Simulation summary

formula & space group & case & functional & remark & result \\
\hline
bare TiN (100) substrate & - & C atom (bonded to 3 H and Si; one of 3 alike) of intact adsorbed SiMe3(NMe2), θ = 0.86 nm⁻² & PBEsol ΔSCF on r2SCAN+rVV10 geometries & its lab check passed, but had no case like this; the hole is probably overscreened in this small cell & C 1s core-level binding energy (CLBE, Fermi-level reference, aligned to one measured peak) 285.56 eV \\
Ru(0001)-p(2×2)-O (θ = 1/4, hcp sites) & - & surface O atom (bonded to Ru, and to Ti of the adsorbate; 0.8 Å above the adsorbate-free surface's top heavy atom) beside intact adsorbed TiCl4, θ = 0.99 nm⁻² & r2SCAN ΔSCF on r2SCAN+rVV10 geometries & its lab check passed, but had no case like this; partly dissociated, with a bond stretched by over 18%; at best metastable, as a reacted form is lower; a bond of the surface opens & O 1s core-level binding energy (CLBE, Fermi-level reference, aligned to one measured peak) 529.70 eV \\
melt-quenched amorphous InGaZnO4 (quench rate 3 K/ps) & - & Zn atom (bonded to 4 O at 1.88 to 2.22 Å), sample 2, generated by quenching, no defect introduced & LAK on r2SCAN geometries & such values missed their lab check; a learned potential made the glass & electric quadrupole interaction constant C_Q(⁶⁷Zn) 33.1 MHz \\
amorphous Al2O3 on amorphous Si3N4 & - & O atom (bonded to 1 Si at 1.77 Å and 3 Al at 1.94 to 2.21 Å; 1.6 Å into the amorphous Al2O3 from the interface) in a stack & PBEsol ΔSCF on HSE06 geometries & atoms' shifts narrowly missed their lab check; one small model of the interface & ΔE_B(O 1s) referenced to the average line position inside the a-Al2O3 layer 0.69 eV; initial-state (IS) term of the O 1s core-level shift (CLS) with the mean line inside the amorphous Al2O3 taken as zero 1.16 eV; screening contribution to the O 1s binding energy shift relative to the average in the amorphous Al2O3 interior -0.47 eV \\
Cl-terminated Si(100)-(2×1), one Cl per surface dimer atom & - & B2H6 adsorbed, in-plane cell area 1.18 nm² & transition-state theory on optB88-vdW//r2SCAN+rVV10 & not checked against measurements & log10 of the first-order rate constant for molecular desorption in s⁻¹ at 150 °C 12.4; log10 of the first-order rate constant for molecular desorption in s⁻¹ at 250 °C 12.8; log10 of the first-order rate constant for molecular desorption in s⁻¹ at 350 °C 13.0; log10 of the first-order rate constant for molecular desorption in s⁻¹ at 450 °C 13.1 \\
Gd,Ce-codoped m-ZrO2 (P21/c), 6.25% Gd and 3.12% Ce per cation site, compensating V_O on 1.56% of O sites & - & stress-free, Zr29Gd2CeO63 SQS supercell, one configuration & DFT-r2SCAN & not checked against measurements & mean optical dielectric constant 4.86 \\
O vacancy near the interface of monoclinic-phase HfO2(001) on an amorphous SiO2 layer & - & at a depth of 4.8 Å in amorphous SiO2 from interface 1, 2-fold coordinated by Si & TASK & one site in one model; a metastable level in HSE06; the same calculation in HSE06 missed its lab check & E_t − E_V (+2/+1, m-HfO2) 1.15 eV; E_t − E_V (+1/0, m-HfO2) 0.77 eV \\
bixbyite In2O3 & Ia-3 & C substituting for O, charge +4, atom: O with 1 C at 1.29 Å and 2 In at 2.23 to 2.34 Å, 1.3 Å from the defect & PBEsol ΔSCF on r2SCAN geometries & such values missed their lab check; metastable, as the same atoms form a lower defect & ΔBE(O 1s) vs. defect-free bulk 4.14 eV \\
Al3Ta & I4/mmm & Al vacancy, the 4d Al site, D022 structure & RPBE + dilute-defect thermodynamics & not checked against measurements & effective defect formation energy in the stoichiometric compound at low temperature 1.73 eV \\
a-Si:H with 10 at.% H (H12Si108 model) & - & reaction Si-H + H2 → Si-H + H2 of one molecule with one Si-H bond, at a 1.5 Å bond chosen as representative, where the Si under attack has one H neighbor at 1.50 Å and three Si at 2.38, 2.39 and 2.41 Å, and the leaving H is bound to 1 Si & transition-state theory on r2SCAN+rVV10 & not checked against measurements; a learned potential made the glass; other bonds change too; some cells of the glass have a lower form; may be several orders of magnitude too high; no tunnelling or back reaction & common logarithm of the rate per bond in s⁻¹ at sorption equilibrium with 1 bar of gas at 25 °C -34.8 \\
clean (110) surface of molybdenum & - & reaction CF3COOH → C2OF3* + O* + H* (in which further bonds part too), surface cell area 1.12 nm², p = 10 Pa & transition-state theory on r2SCAN+rVV10 & this method missed its lab check on sticking probabilities; other bonds change too & log10 of the back-reaction rate constant in s⁻¹ at 250 °C -19.4 \\
gas-phase reaction PCl2(OSiMe3) → PCl2 + OSiMe3 & - & - & a collision-limit estimate on ωB97M-V//PBE0-D3(BJ) & not checked against measurements & log10 k_∞ (s⁻¹), upper bound, 200 °C -28.1; log10 k_∞ (s⁻¹), upper bound, 300 °C -19.7; log10 k_∞ (s⁻¹), upper bound, 400 °C -13.9 \\
gaseous TiCl3(NH3) & - & name: amminetrichlorotitanium & CCSD(T)//ωB97X-D3(BJ) & not checked against measurements; a large triples correction & IP_vert 7.64 eV; adiabatic ionization energy (AIE) 7.26 eV \\
aqueous-phase reaction between H2O and Ge(OH)(GeH3)3 forming GeH4 and Ge(OH)2(GeH3)2 & - & 1 M undissociated species in pure water, implicit solvent only & DLPNO-CCSD(T)/CBS//B3LYP-D4 plus ωB97M-V/SMD solvation & checked against only a few measurements & G(products) − G(reactants) at 25 °C -5.7 kJ/mol \\
added Sb atom in a-Ta36Si14N50 & - & geometry-optimized from the largest cavities, site average & DFT-r2SCAN & a learned potential made the glass & net Bader charge on Sb at the saddle point of the lowest-barrier jump 0.04 e; Bader volume of Sb at the transition state of the easiest hop 23.5 Å3; on-site magnetic moment of antimony at the saddle point of the lowest-activation-energy hop 0.0 Bohr magnetons; distance between Sb and the closest neighboring atom at the saddle point of the lowest-barrier jump 2.30 Å \\
a Si dangling bond (backed by three Si) near the interface of SiO2 on Si(001) & - & 0.7 Å into the Si from interface 2, total charge +1, reaction: Si-H + H in a bond of the channel → bare Si + H2 & DFT-HSE06 & one path at one site in one model; an end point may not be fully relaxed; this method missed its lab check & transition-state energy relative to the isolated neutral dangling bond, gas-phase H2 and a hole at the Si valence-band maximum 0.43 eV; product-state energy referenced to the neutral dangling bond alone, gaseous H2 and a hole at the valence band edge of Si 0.11 eV \\
YAG (Y3Al5O12) & Ia-3d & Ga on Y's site & DFT-r2SCAN & - & distance between Ga and its nearest neighbor O in the +1 charge state 1.93 Å; gallium displacement from the lattice site in the +1 charge state 0.69 Å; distance between Ga and its nearest neighbor O in the 0 charge state 2.05 Å; gallium displacement from the lattice site in the 0 charge state 0.48 Å; distance between Ga and its nearest neighbor O in the -2 charge state 2.48 Å; gallium displacement from the lattice site in the -2 charge state 0.01 Å \\
splitting of chemisorbed SiI3OCH(CH3)2 into adsorbed SiI2OCH(CH3)2 and an iodine adatom on Si-terminated C54-type TiSi2(111) & - & - & rev-vdW-DF2 & this method missed its lab check & activation energy from the adsorbed reactant 0.23 eV; E_TS − E(gas-phase reactant) -0.61 eV \\
amorphous SiO2 with 4.1 OH/nm² & - & band of the bend of OH bonded to Si (mixed with the Si-O stretch of OH bonded to Si; motion of the slab's own bonds; the lower in wavenumber of 2 such; one mode per cell) at the reacting site before the step O-H* + O-SiH3* → (O)2SiH2* + H2 (earlier: SiH3(NiPr2) binds at O-H and loses NiPr2 as HNiPr2), 1.5 nm² per periodic cell & r2SCAN+rVV10 & such values missed their lab check in r2SCAN+rVV10; one small patch, and a learned potential made the glass & harm. freq. 1052 1/cm; harmonic wavenumber with deuterium substituted for hydrogen 1018 1/cm \\
wurtzite-type GaN containing Ti at 18.8% of cation sites and charge-balancing cation vacancies at 6.25% of cation sites & - & zero pressure, one Ga36Ti9N48 SQS, single-domain state & DFT (LDA) & the same calculation in r2SCAN+rVV10 missed its lab check & piezoelectric charge coefficient (d33) 5.2 pm/V; piezoelectric charge coefficient (d31) -2.0 pm/V; piezoelectric charge coefficient (d15) -2.5 pm/V; d33,f (clamped film, along c) 3.78 pm/V \\
reaction Al(CH3CH(CH2)CH3)3* → Al(CH3CH(CH2)CH3)2* + CH3CH(CH2)CH3* on Al-terminated RuAl(100) & - & - & harmonic transition-state theory on rev-vdW-DF2 & this method missed its lab check on barriers & log10(k_f/s⁻¹) at 200 °C 7.6; log10(k_f/s⁻¹) at 300 °C 8.7; log10(k_f/s⁻¹) at 400 °C 9.4; lg(k_rev/s⁻¹) at 300 °C, site-normalised, unit coverages 6.9; log10 of the probability of reaction per surface impingement from the gas at 300 °C 0.0 \\
gas-phase reaction AuMe(vtms) → AuMe + SiMe3(vinyl) & - & vtms: vinyltrimethylsilane & a collision-limit estimate on PBE0-D3(BJ) & not checked against measurements & log10 k_∞ (s⁻¹), upper bound, 200 °C 3.4; log10 k_∞ (s⁻¹), upper bound, 300 °C 6.0; log10 k_∞ (s⁻¹), upper bound, 400 °C 7.7 \\
the reaction Ta(NH2)Br2* → Ta(NH)Br2* + H* on N-terminated ε-TaN(10-11) & - & - & r2SCAN+rVV10//rev-vdW-DF2 & this method puts whole depositions too far uphill & reaction energy for separately adsorbed reactants and products -1.52 eV \\
isolated system of one neutral argon atom and one neutral cadmium atom & - & ΔE = E_pair − ΣE_atom, lowest electronic state identified & scalar-relativistic MP2 & not checked against measurements; the basis may hold a barely bound electron too tightly & interaction energy at a separation of 0.45 Å 2099.0 eV \\